Simulation summary

kesterite Cu₂ZnGeTe₄, Sn replacing Zn, 1 in 4
functional: DFT-r2SCAN
length of lattice vector a: 6.092 angstrom
unit cell dimension c: 12.10 angstrom
average distance from the dopant site to its 4 nearest neighbors: 2.898 angstrom
volumetric strain based on volume per atom: 3.214 %

cubic V₃Te (space group Pm-3n, No. 223)
functional: DFT-r2SCAN
length of lattice vector a: 4.883 angstrom

trigonal Ca₃Au₄Zn₂In₂ (space group P-3m1, No. 164)
functional: DFT-r2SCAN
length of lattice vector a: 4.598 angstrom
unit cell dimension c: 13.79 angstrom

triclinic Cs₄FeO₃ (space group P-1, No. 2), Au replacing Fe, 1 in 4
functional: DFT-HSE06
length of lattice vector a: 7.380 angstrom
b lattice parameter: 7.136 angstrom
unit cell dimension c: 10.18 angstrom
average distance from the dopant site to its 3 nearest neighbors: 2.457 angstrom
volumetric strain based on volume per atom: 5.022 %

C40 VSi2 (space group P6422)
functional: DFT-r2SCAN
length of lattice vector a: 4.534 angstrom
unit cell dimension c: 6.322 angstrom
mass density: 4.741 g cm⁻³
mean nearest-neighbour distance: 2.472 angstrom
mean bond length at the Si site for 10-fold coordination: 2.561 angstrom
measured: a = 4.562 Å (hexagonal), density = 4.71 g/cm³ (CrSi2 type, X-ray)

orthorhombic Al₄PAsSb₂ (space group Amm2, No. 38), Pb replacing Al (next to 2 As and 2 Sb), 1 in 24
functional: DFT-r2SCAN
length of lattice vector a: 4.188 angstrom
b lattice parameter: 8.316 angstrom
unit cell dimension c: 11.82 angstrom
average distance from the dopant site to its 4 nearest neighbors: 2.833 angstrom
volumetric strain based on volume per atom: 1.514 %

Hf4MoGe3 (space group C2/c)
functional: DFT-r2SCAN
length of lattice vector a: 11.67 angstrom
b lattice parameter: 10.41 angstrom
unit cell dimension c: 5.276 angstrom

hexagonal Ti₄N₂AsSb (space group P-6m2, No. 187), Ge replacing As, 1 in 4
functional: DFT-r2SCAN
length of lattice vector a: 3.214 angstrom
unit cell dimension c: 12.27 angstrom
average distance from the dopant site to its 6 nearest neighbors: 2.639 angstrom
volumetric strain based on volume per atom: 0.090 %

monoclinic ordered SiS₁.₅Se₀.₅ (space group Cm, No. 8), O replacing S (site 1 of 3), 6.67% O
functional: HSE06+D3
length of lattice vector a: 11.82 angstrom
b lattice parameter: 5.553 angstrom
unit cell dimension c: 5.623 angstrom
average distance from the dopant site to its 2 nearest neighbors: 1.661 angstrom
volumetric strain based on volume per atom: -0.513 %

cubic BaMnAl₃ (space group Pm-3m, No. 221), K replacing Ba, 1 in 8
functional: DFT-r2SCAN
length of lattice vector a: 4.751 angstrom
average distance from the dopant site to its 12 nearest neighbors: 3.292 angstrom
volumetric strain based on volume per atom: -0.369 %

trigonal La₃RhAl₃Sn₂ (space group P31m, No. 157)
functional: DFT-r2SCAN
length of lattice vector a: 7.530 angstrom
unit cell dimension c: 4.541 angstrom

kesterite-type Cu₂ZnSnS₄, Fe replacing Zn, 1 in 4
functional: DFT-r2SCAN
length of lattice vector a: 5.406 angstrom
unit cell dimension c: 10.84 angstrom
average distance from the dopant site to its 4 nearest neighbors: 2.319 angstrom
volumetric strain based on volume per atom: -0.113 %